Computed values

Q: What does GGA-PBEsol give for ordered Si$_{0.5}$Sn$_{0.5}$ [Cm] (+2% biaxial strain parallel to (100), zero out-of-plane strain)?
A: The mean distance to the nearest neighbour is 2.509 Å, the shortest distance from Si to its first shell of neighbours is 2.371 Å and the longest distance from Si to its first shell of neighbours is 2.745 Å.

Task: estimate the PET-MAD-S 1.6+D3(BJ) (machine-learned potential) result for ordered Mg$_{0.5}$Zn$_{0.5}$O [R3m] (at a pressure of 6 GPa).
Answer: volume 11.2 Å³ per atom

Q: What does r2SCAN+rVV10 give for Al2 C4 Hf3 Nb3 [P3m1]?
A: The calculated band gap is 0.00 eV.

Task: estimate the PET-OMAD-S (machine-learned potential) result for Au2 Mg1 Se4 Sn1 [C2/m].
Answer: volume 23.1 Å³ per atom

Task: estimate the PBE+U result for Co2 F9 K3 Ni1 [R$\bar{3}$m].
Answer: lattice constant a 5.909 Å and lattice constant c 22.46 Å

Q: What does GGA-PBE give for a two-dimensional crystal of Mo1 S2 (in-plane strain: +0.8%, biaxial)?
A: The electron affinity is 4.33 eV.

Q: What does PET-OMat-S (machine-learned potential) give for Ta3CN2 [Amm2] (+0.8% uniaxial strain along [100])?
A: The energy relative to the unstrained cell is 1.348 meV/atom and the uniaxial stress, positive in tension is 4.535 GPa.

Task: estimate the GGA-PBEsol result for Al1 Co1 [P2$_1$3] (+1.5% biaxial strain parallel to (111)).
Answer: volume 11.9 Å³ per atom